Simulation summary

According to HSE06, the B_O defect in alpha-BeO (in the q = -3 charge state) has a distance from B to Be (the 6th nearest Be) of 1.97 Å and a stretching force constant between B and Be (the 6th nearest Be) of 1.3 eV/Å².